interstitial H in amorphous Ga-Zn-O with an Ga/Zn atomic ratio of 1/2 (156-atom sample no. 6) was studied in r2SCAN + transition-state theory (remark: a learned potential made the glass; not checked against measurements), where its isotope ratio of diffusion coefficients DH/DD at T = 100 °C equals 3.8, its isotope ratio of diffusion coefficients DH/DD at T = 200 °C equals 2.3, its isotope ratio of diffusion coefficients DH/DD at T = 300 °C equals 1.8 and its isotope ratio of diffusion coefficients DH/DD at T = 400 °C equals 1.5.